According to r²SCAN, copper incorporated on the zirconium sublattice in baddeleyite (ZrO2) (spin magnetic moments of 0 and 1 μB in charge states -1 and -2, respectively) (remark: the spin is unsure; such values missed their lab check) has a Franck–Condon shift d_FC in charge state -1, from the geometry of charge state -2 of 0.87 eV, a S (q = -1, from the q = -2 geometry) of 17, an effective harmonic phonon energy of the q = -1 potential energy curve in the -1/-2 configuration coordinate diagram of 43 meV, a Franck–Condon shift d_FC in charge state -2, from the geometry of charge state -1 of 0.96 eV, a S (q = -2, from the q = -1 geometry) of 20 and an effective harmonic phonon energy of the q = -2 potential energy curve in the -1/-2 configuration coordinate diagram of 42 meV.
At the HSE level, indium incorporated on the hafnium sublattice adjacent to fluorine incorporated on the oxygen sublattice in monoclinic HfO2 (P2_1/c, #14) (O sublattice position coordinated by 3 Hf atoms, mean separation 2.08 Å, total spin magnetization 1 μB (charge state -1), 0 μB (charge state -2)) (remark: one charge is never the lowest (negative U); it has rearranged away from the named sites; such values missed their lab check) shows a Franck–Condon shift d_FC in charge state -1, from the geometry of charge state -2 of 2.29 eV.
According to DD-r²SCAN, oxygen incorporated on the nitrogen sublattice in wurtzite AlN (spin magnetic moments of 0 and 1 μB in charge states +1 and 0, respectively) (remark: one charge is never the lowest (negative U); such values missed their lab check) has a Franck–Condon shift d_FC in charge state +1, from the geometry of charge state 0 of 1.72 eV, a S (q = +1, from the q = 0 geometry) of 28, an effective harmonic phonon energy of the q = +1 potential energy curve in the +1/0 configuration coordinate diagram of 57 meV, an effective harmonic phonon energy of the q = 0 potential energy curve in the +1/0 configuration coordinate diagram of 55 meV and an emission bandwidth at 0 K for hole capture by a center of charge 0 of 0.79 eV.
At the DD-r²SCAN level, B on C's site next to a vacancy of Si in 4H-SiC (P63mc) (on the hexagonal site of C and the quasi-cubic site of Si, net spin 1 μB at charge -2 and 0 μB at charge -3) (remark: the same atoms are lower as another defect; such values missed their lab check) shows a Franck–Condon shift d_FC in charge state -2, from the geometry of charge state -3 of 0.34 eV, a S (q = -2, from the q = -3 geometry) of 4.7, an effective harmonic phonon energy of the q = -2 potential energy curve in the -2/-3 configuration coordinate diagram of 64 meV, a Franck–Condon shift d_FC in charge state -3, from the geometry of charge state -2 of 0.37 eV, a S (q = -3, from the q = -2 geometry) of 4.8 and an effective harmonic phonon energy of the q = -3 potential energy curve in the -2/-3 configuration coordinate diagram of 68 meV.
At the r²SCAN level, copper incorporated on the titanium sublattice in tetragonal TiSrO3 (spin magnetic moments of 0 and 1 μB in charge states +1 and 0, respectively) (remark: depends on the cell's size; may include a distortion of the host itself; such values missed their lab check) shows a Franck–Condon shift d_FC in charge state +1, from the geometry of charge state 0 of 0.86 eV, a S (q = +1, from the q = 0 geometry) of 21, an effective harmonic phonon energy of the q = +1 potential energy curve in the +1/0 configuration coordinate diagram of 31 meV, a Franck–Condon shift d_FC in charge state 0, from the geometry of charge state +1 of 1.06 eV, a S (q = 0, from the q = +1 geometry) of 23 and an effective harmonic phonon energy of the q = 0 potential energy curve in the +1/0 configuration coordinate diagram of 39 meV.
At the HSE level, tantalum incorporated on the hafnium sublattice in hafnium zirconium oxide (HfZrO4) (Pc, #7) (spin magnetic moments of 0 and 1 μB in charge states -3 and -4, respectively) (remark: from an extrapolated curve; such values missed their lab check) shows a Franck–Condon shift d_FC in charge state -4, from the geometry of charge state -3 of 0.81 eV and a S (q = -4, from the q = -3 geometry) of 43.
According to DD-r²SCAN, a boron-vacancy complex in diamond (C) (spin magnetic moments of 1 and 0 μB in charge states -2 and -3, respectively) (remark: the pair isn't bound at some charges; an unsure charge correction; such values missed their lab check) has a Franck–Condon shift d_FC in charge state -2, from the geometry of charge state -3 of 0.21 eV, a S (q = -2, from the q = -3 geometry) of 3.1, an effective harmonic phonon energy of the q = -2 potential energy curve in the -2/-3 configuration coordinate diagram of 67 meV, a Franck–Condon shift d_FC in charge state -3, from the geometry of charge state -2 of 0.18 eV, a S (q = -3, from the q = -2 geometry) of 2.9 and an effective harmonic phonon energy of the q = -3 potential energy curve in the -2/-3 configuration coordinate diagram of 60 meV.
At the HISS level, an interstitial fluorine atom adjacent to tin incorporated on the gallium sublattice in indium gallium zinc oxide (InGaZnO4) (P2/m, #10) (ordered cations, spin moment of 1 μB in the +1 charge state and 0 μB in the 0 charge state) (remark: such values missed their lab check) shows a Franck–Condon shift d_FC in charge state 0, from the geometry of charge state +1 of 2.06 eV.
At the HSE level, Ga on Si's site next to interstitial Ni in diamond cubic Si (Fd-3m) (net spin 1 μB at charge 0 and 0 μB at charge -1) (remark: such values missed their lab check) shows a Franck–Condon shift d_FC in charge state 0, from the geometry of charge state -1 of 0.11 eV, a S (q = 0, from the q = -1 geometry) of 7.4, an effective harmonic phonon energy of the q = 0 potential energy curve in the 0/-1 configuration coordinate diagram of 15 meV, a Franck–Condon shift d_FC in charge state -1, from the geometry of charge state 0 of 0.11 eV, a S (q = -1, from the q = 0 geometry) of 7.3 and an effective harmonic phonon energy of the q = -1 potential energy curve in the 0/-1 configuration coordinate diagram of 15 meV.
At the DD-r²SCAN level, an interstitial hydrogen atom adjacent to tin incorporated on the silicon sublattice in alpha-quartz SiO2 (P3_221, #154) (spin magnetic moments of 1 and 0 μB in charge states 0 and -1, respectively) (remark: it has rearranged away from the named sites; such values missed their lab check) shows a Franck–Condon shift d_FC in charge state 0, from the geometry of charge state -1 of 1.56 eV, a S (q = 0, from the q = -1 geometry) of 44, an effective harmonic phonon energy of the q = 0 potential energy curve in the 0/-1 configuration coordinate diagram of 30 meV, a Franck–Condon shift d_FC in charge state -1, from the geometry of charge state 0 of 1.96 eV, a S (q = -1, from the q = 0 geometry) of 56 and an effective harmonic phonon energy of the q = -1 potential energy curve in the 0/-1 configuration coordinate diagram of 30 meV.
At the r²SCAN level, platinum incorporated on the aluminum sublattice in alpha-Al2O3 (spin magnetic moments of 1 and 2 μB in charge states 0 and -1, respectively) (remark: such values missed their lab check) shows a Franck–Condon shift d_FC in charge state 0, from the geometry of charge state -1 of 1.52 eV, a S (q = 0, from the q = -1 geometry) of 28, an effective harmonic phonon energy of the q = 0 potential energy curve in the 0/-1 configuration coordinate diagram of 47 meV, a Franck–Condon shift d_FC in charge state -1, from the geometry of charge state 0 of 1.64 eV, a S (q = -1, from the q = 0 geometry) of 32 and an effective harmonic phonon energy of the q = -1 potential energy curve in the 0/-1 configuration coordinate diagram of 43 meV.
At the r²SCAN level, Ge on P's site in zinc-blende GaP (F-43m) (net spin 1 μB at charge 0 and 0 μB at charge -1) (remark: depends on the cell's size; such values missed their lab check) shows a Franck–Condon shift d_FC in charge state 0, from the geometry of charge state -1 of 0.06 eV, a S (q = 0, from the q = -1 geometry) of 2.6, an effective harmonic phonon energy of the q = 0 potential energy curve in the 0/-1 configuration coordinate diagram of 18 meV, a Franck–Condon shift d_FC in charge state -1, from the geometry of charge state 0 of 0.09 eV, a S (q = -1, from the q = 0 geometry) of 3.2 and an effective harmonic phonon energy of the q = -1 potential energy curve in the 0/-1 configuration coordinate diagram of 24 meV.
According to HSE, a gallium-site vacancy adjacent to magnesium incorporated on the gallium sublattice in β-Ga2O3 (Ga sites with 4 O ligands, mean bond length 1.84 Å, and 4 O ligands, mean bond length 1.84 Å, net spin moment 1 μB when the charge is +1 and 2 μB when it is 0, metastable geometry at charge 0) (remark: the same atoms are lower as another defect; one charge is never the lowest (negative U); the pair isn't bound at some charges; from an extrapolated curve; such values missed their lab check) has a Franck–Condon shift d_FC in charge state 0, from the geometry of charge state +1 of 4.07 eV and a S (q = 0, from the q = +1 geometry) of 130.
At the HSE level, a gallium-site vacancy adjacent to iron incorporated on the gallium sublattice in wurtzite GaN (overall spin moment 6 μB when the defect charge is -2, 5 μB when it is -3, metastable arrangement when it is -3) (remark: the spin is unsure; such values missed their lab check) shows a Franck–Condon shift d_FC in charge state -2, from the geometry of charge state -3 of 0.55 eV, a S (q = -2, from the q = -3 geometry) of 13, an effective harmonic phonon energy of the q = -2 potential energy curve in the -2/-3 configuration coordinate diagram of 36 meV, a Franck–Condon shift d_FC in charge state -3, from the geometry of charge state -2 of 0.65 eV, a S (q = -3, from the q = -2 geometry) of 14 and an effective harmonic phonon energy of the q = -3 potential energy curve in the -2/-3 configuration coordinate diagram of 40 meV.
At the DD-r²SCAN level, N on Ge's site next to Sn on Ge's site in diamond-cubic Ge (Fd-3m) (net spin 0 μB at charge +1 and 1 μB at charge 0) (remark: depends on the cell's size; such values missed their lab check) shows a Franck–Condon shift d_FC in charge state +1, from the geometry of charge state 0 of 0.03 eV, a S (q = +1, from the q = 0 geometry) of 1.7, an effective harmonic phonon energy of the q = +1 potential energy curve in the +1/0 configuration coordinate diagram of 18 meV, a Franck–Condon shift d_FC in charge state 0, from the geometry of charge state +1 of 0.03 eV, a S (q = 0, from the q = +1 geometry) of 1.7 and an effective harmonic phonon energy of the q = 0 potential energy curve in the +1/0 configuration coordinate diagram of 18 meV.
According to HISS, carbon incorporated on the lanthanum sublattice in hexagonal La2O3 (P-3m1, #164) (overall spin moment 0 μB when the defect charge is -1, 1 μB when it is -2, metastable arrangement when it is -1) (remark: it has rearranged away from the named sites; one charge is never the lowest (negative U); the same atoms are lower as another defect; from an extrapolated curve; such values missed their lab check) has a Franck–Condon shift d_FC in charge state -2, from the geometry of charge state -1 of 1.32 eV and a S (q = -2, from the q = -1 geometry) of 37.
At the HISS level, Cu on Ti's site in anatase TiO2 (I41/amd) (net spin 2 μB at charge -1 and 1 μB at charge -2) (remark: a lower electronic state was found; such values missed their lab check) shows a Franck–Condon shift d_FC in charge state -1, from the geometry of charge state -2 of 1.21 eV, a S (q = -1, from the q = -2 geometry) of 24, an effective harmonic phonon energy of the q = -1 potential energy curve in the -1/-2 configuration coordinate diagram of 45 meV, a Franck–Condon shift d_FC in charge state -2, from the geometry of charge state -1 of 1.26 eV, a S (q = -2, from the q = -1 geometry) of 30 and an effective harmonic phonon energy of the q = -2 potential energy curve in the -1/-2 configuration coordinate diagram of 36 meV.
At the r²SCAN level, an interstitial hydrogen atom in 2H-WSe2 (spin magnetic moments of 0 and 1 μB in charge states +1 and 0, respectively) (remark: from an extrapolated curve; such values missed their lab check) shows a Franck–Condon shift d_FC in charge state 0, from the geometry of charge state +1 of 0.05 eV and a S (q = 0, from the q = +1 geometry) of 6.2.
According to HSE, interstitial H in cubic Sc2O3 (Ia-3) (net spin 0 μB at charge +1 and 1 μB at charge 0) (remark: one charge is never the lowest (negative U); such values missed their lab check) has a Franck–Condon shift d_FC in charge state +1, from the geometry of charge state 0 of 5.08 eV.
According to HSE, Cu on Si's site in zinc-blende SiGe (F-43m) (an ordered alloy, net spin 1 μB at charge -2 and 0 μB at charge -3) (remark: such values missed their lab check) has a Franck–Condon shift d_FC in charge state -2, from the geometry of charge state -3 of 0.12 eV, a S (q = -2, from the q = -3 geometry) of 7.9, an effective harmonic phonon energy of the q = -2 potential energy curve in the -2/-3 configuration coordinate diagram of 15 meV, a Franck–Condon shift d_FC in charge state -3, from the geometry of charge state -2 of 0.11 eV, a S (q = -3, from the q = -2 geometry) of 7.9 and an effective harmonic phonon energy of the q = -3 potential energy curve in the -2/-3 configuration coordinate diagram of 14 meV.
According to r²SCAN, iron incorporated on the zinc sublattice in zinc blende ZnSe (spin magnetic moments of 5 and 4 μB in charge states +1 and 0, respectively) (remark: such values missed their lab check) has a Franck–Condon shift d_FC in charge state +1, from the geometry of charge state 0 of 0.20 eV, a S (q = +1, from the q = 0 geometry) of 8.4, an effective harmonic phonon energy of the q = +1 potential energy curve in the +1/0 configuration coordinate diagram of 21 meV, a Franck–Condon shift d_FC in charge state 0, from the geometry of charge state +1 of 0.21 eV, a S (q = 0, from the q = +1 geometry) of 8.5 and an effective harmonic phonon energy of the q = 0 potential energy curve in the +1/0 configuration coordinate diagram of 23 meV.
At the DD-r²SCAN level, yttrium incorporated on the indium sublattice in bixbyite In2O3 (In sublattice position coordinated by 6 O atoms, mean separation 2.19 Å, total spin magnetization 1 μB (charge state +1), 0 μB (charge state 0)) (remark: from an extrapolated curve; such values missed their lab check) shows a Franck–Condon shift d_FC in charge state +1, from the geometry of charge state 0 of 1.03 eV and a S (q = +1, from the q = 0 geometry) of 35.
At the HISS level, osmium incorporated on the magnesium sublattice in periclase (MgO) (spin magnetic moments of 0 and 1 μB in charge states 0 and -1, respectively) (remark: such values missed their lab check) shows a Franck–Condon shift d_FC in charge state 0, from the geometry of charge state -1 of 1.95 eV, a S (q = 0, from the q = -1 geometry) of 31, an effective harmonic phonon energy of the q = 0 potential energy curve in the 0/-1 configuration coordinate diagram of 58 meV, an effective harmonic phonon energy of the q = -1 potential energy curve in the 0/-1 configuration coordinate diagram of 55 meV and an emission bandwidth at 0 K for hole capture by a center of charge -1 of 0.79 eV.
At the HSE level, carbon incorporated on the oxygen sublattice in rutile SnO2 (P4_2/mnm, #136) (overall spin moment 1 μB when the defect charge is +5, 0 μB when it is +4, metastable arrangement when it is +4) (remark: it has rearranged away from the named sites; one charge is never the lowest (negative U); the same atoms are lower as another defect; an unsure charge correction; from an extrapolated curve; such values missed their lab check) shows a Franck–Condon shift d_FC in charge state +4, from the geometry of charge state +5 of 0.69 eV and a S (q = +4, from the q = +5 geometry) of 28.